CrNiB (chromium nickel boride) in No. 12
functional: r²SCAN
cell volume per atom: 9 Å³/atom

F6 Li1 Rb2 Sb1 in No. 225
functional: r²SCAN
cell volume per atom: 16 Å³/atom